DFT results

ZnIn₂ (space group Fm3̄m, #225), Ge_{In}, substituted fraction x = 1/16; GGA-PBEsol (remark: doubtful); density of states within about 0.4 eV of the Fermi level 0.323 states/eV per atom
Mg₂Zn₂Al, (100) thin film, ≈13-Å-thick layer with the outermost Mg substituted by Pb, indices in the ordered crystal's lattice basis; mBEEF; work function 4.15 eV
Ba2HgO2Br2 (space group C2/m), (010) surface, 6.4 Å film; r2SCAN+D4; ionization energy 5.12 eV
Ta₂CSi (space group P6₃/mmc, #194), C_{Si}⁰, 32-atom simulation cell; r²SCAN; mean outward shift of the defect site's first shell of neighbours -0.141 Å; largest shift of a host atom 0.145 Å
Zr4S3OH4Br4 (space group R3m); evGW@r2SCAN; computed band gap 3.88 eV
Ga₂AlPSb₂ (space group Cm, #8), Ge_{Sb}, substituted fraction x = 1/10; PET-OMat-S+D3(BJ) (machine-learned potential); substitution energy 0.33 eV
PbMn₂Br₆ (space group C2/m, #12); SevenNet-0+D3(BJ) (machine-learned potential) (remark: without LO-TO splitting); highest zone-center phonon 182 cm⁻¹
D022 TaAl₃; SCAN; density of states within about 0.4 eV of the Fermi level 0.165 states/eV per atom
Mo₃RuIrPt (space group Amm2, #38), V_{Ru}⁰ (site 2 of 2), 36-atom simulation cell; N12; density of states within about 0.4 eV of the Fermi level 0.916 states/eV per atom
Ta₉Nb₂ (100) surface (space group C2/m, #12), t_film = 7.7 Å; r²SCAN; density of states within about 0.2 eV of the Fermi level 1.150 states/eV per atom
orthorhombic BaSi₂, Ru_{Si} (site 2 of 3), substituted fraction x = 1/16; r2SCAN+rVV10; computed gap between filled and empty levels 0.083 eV
Cs₂PbCl₂At₂ (space group I4/mmm, #139), V_{Pb}⁰, pure-element reservoirs, 35-atom supercell; r²SCAN; formation energy 3.68 eV
CsH (space group P6̄m2, #187), Liᵢ⁰, 36-atom supercell, Cs-rich conditions; HSE (remark: doubtful: it includes the strain energy of another functional's geometry); formation energy 1.30 eV
wurtzite GaN, Ti_{Ga}, substituted fraction x = 1/24; r²SCAN (remark: doubtful: the k-mesh, or the interpolation on it, may be too coarse); net spin moment of the cell 0.926 μB; largest spin moment on one atom 0.649 μB
Hf₃TaS₂Se₆ (space group P2/m, #10), V_{Se}⁰ (next to 1 Hf and 2 Ta), pure-element reservoirs, 36-atom supercell; HSE06+D3(BJ) (remark: doubtful: it includes the strain energy of another functional's geometry); formation energy 2.85 eV
Ti₂Co₄GaAl (space group P4/mmm, #123), Pb_{Al}, substituted fraction x = 1/4; r²SCAN; lattice constant a 4.133 Å; lattice constant c 5.843 Å; mean distance from the doped site to its 8 nearest neighbours 2.623 Å; change in volume per atom 2.522 %